| formula | space group | system | method | remark | result | observed |
|---|---|---|---|---|---|---|
| Hf4S7Se | R3m | - | PBE | - | min. optical phonon freq. at Γ (imag. as negative) 47.54 cm^-1 | - |
| Al1 As1 Ga1 P1 | Pm | -3% uniaxial strain along [010] | HSE06@PBE | - | calculated band gap 1.6 eV | - |
| Pb1 Se2 Zn1 | - | freestanding sheet, +4.5% biaxial strain in its plane | LDA | - | min. optical phonon freq. at Γ (imag. as negative) 23.02 cm^-1 | - |
| FeCo2Ni | P4/mmm | - | PBE | - | average volume per atom 11 Å3/atom | - |
| Ir2 Sb1 | Fm-3m | - | AM05 | - | C44 63.43 GPa; Poisson's ratio (Voigt–Reuss–Hill average) 0.358; polycrystalline longitudinal sound velocity 4.473 km s⁻¹; S-wave velocity of the polycrystalline material 2.101 km s⁻¹; Debye characteristic temperature from elastic data 269.2 K | - |
| Hf1 Se4 Zr1 | P2_1/m | -1% uniaxial strain along [100] | HSE06@PBE | - | calculated min. direct gap 1.564 eV | - |
| Ga3 In1 O6 | Cm | - | MACE-MPA-0+D3(BJ) (machine-learned potential) | - | average volume per atom 12 Å3/atom | - |
| MgSnO3 | Pm-3m | - | r2SCAN | - | average volume per atom 13 Å3/atom | - |
| Ge3 O8 Sn5 | Cm | - | r2SCAN+rVV10 | doubtful: the cell's symmetry or starting geometry may have kept it from a lower structure | directionally averaged hole effective mass (harmonic mean) 1.034 m₀ | - |
| Re1 S4 W1 | P-6m2 | at 4 GPa | LDA | - | D(E) averaged from about 0.2 eV below to about 0.2 eV above EF 0.521 states/eV per atom; maximum atom-resolved spin moment 0.000 μB | - |
| B1 In1 N2 | P3m1 | - | PBEsol | doubtful | low-frequency dielectric constant 24 | - |
| LaZn3B | Pm-3m | at 4 GPa | PBE | - | D(E) averaged from about 0.2 eV below to about 0.2 eV above EF 0.824 states/eV per atom; C11 62.47 GPa; C12 101.5 GPa; C44 -19.00 GPa | - |
| I6 Sc1 V1 | P-31m | - | vdW-DF-cx | - | D(E) averaged from about 0.2 eV below to about 0.2 eV above EF 0.761 states/eV per atom; spin polarization near EF 99.61 %; maximum atom-resolved spin moment 1.978 μB | - |
| Fe2 Mn1 Pd4 Pt5 | Pmm2 | - | revPBE | - | D(E) averaged from about 0.4 eV below to about 0.4 eV above EF 0.861 states/eV per atom; spin polarization near EF -20.50 %; maximum atom-resolved spin moment 3.775 μB | - |
| PbHg2SSe2 | P-3m1 | - | HSE06 | - | calculated band gap 0.0 eV | - |
| In1 Li1 Te2 | P3m1 | - | MACE-MPA-0 (machine-learned potential) | - | Hill shear modulus 9.61 GPa; VRH Young's modulus 25.00 GPa; C11 39.04 GPa; C12 20.12 GPa; C13 9.86 GPa; C33 32.87 GPa | - |
| As3 In6 P2 Sb1 | P31m | -3% uniaxial strain along [0001] | GFN1-xTB (tight binding) | - | strain-induced change in total energy 5.883 meV per atom; uniaxial stress σ (positive in tension) -2.152 GPa | - |
| Mo1 Nb2 W2 | C2/m | -1% biaxial strain in the (001) plane | PET-OMAD-S (machine-learned potential) | - | strain-induced change in total energy 3.047 meV per atom; avg. in-plane stress (+ = tension) -2.937 GPa | - |
| Fe1 Mn1 Ni2 | Pmmm | +1% biaxial strain in the (100) plane | RPBE | - | D(E) averaged from about 0.2 eV below to about 0.2 eV above EF 0.797 states/eV per atom; spin polarization near EF -49.26 %; maximum atom-resolved spin moment 3.288 μB | - |
| Cd2 Hg1 S2 Se1 | P3m1 | -1.6% biaxial strain in the (0001) plane | PBE+D3 | - | calculated band gap 0.2 eV | - |
| O2 W1 | - | freestanding sheet | HSE06 | - | calculated band gap 2.1 eV | - |
| As1 Ta1 | I4_1md | - | r2SCAN | - | Hill shear modulus 102.2 GPa; VRH Young's modulus 259.6 GPa; C11 312.7 GPa; C12 158.2 GPa; C13 126.0 GPa; C33 261.4 GPa | - |
| Mo1 Se8 Ta2 W1 | P3m1 | -3% biaxial strain in the (0001) plane | LDA | - | D(E) averaged from about 0.4 eV below to about 0.4 eV above EF 0.393 states/eV per atom | - |
| Ba1 Ca1 O6 Ti2 | P4/mmm | +1% uniaxial strain along [110] | rVV10 | - | strain-induced change in total energy 0.990 meV per atom; uniaxial stress σ (positive in tension) 2.692 GPa | - |
| Mg1 Se2 Zn1 | P3m1 | - | LDA | - | directionally averaged hole effective mass (harmonic mean) 0.308 m₀; Hill shear modulus 20.60 GPa; VRH Young's modulus 55.28 GPa; C11 88.26 GPa; C12 45.58 GPa | - |
| HfZr3O8 | C2/m | -3% uniaxial strain along [010] | PBEsol | - | average volume per atom 13 Å3/atom | - |
| C2 Si1 W1 | P3m1 | - | PBEsol | - | D(E) averaged from about 0.4 eV below to about 0.4 eV above EF 0.412 states/eV per atom | - |
| Ruddlesden-Popper Sr2TiO4 | - | - | PBEsol | - | min. optical phonon freq. at Γ (imag. as negative) 112.8 cm^-1 | - |
| Sc4Te2Se | R-3m | -2% biaxial strain in the (0001) plane | PBEsol | - | average volume per atom 23 Å3/atom | - |
| Al2S3 | Cc | - | GW (G0W0@PBE) | - | calculated band gap 4.4 eV | Al2S3 (P61): band gap 4.1 eV |
| Bi1 Cu1 O3 Sr1 | Cmcm | - | mBJ | doubtful | electron effective mass 1.29 m₀ | - |
| Al2 Fe1 La3 O9 | P4/mmm | +1.5% uniaxial strain along [001] | PBE | doubtful: the k-mesh, or the interpolation on it, may be too coarse | total magnetic moment per atom 0.2 Bohr magnetons per atom | - |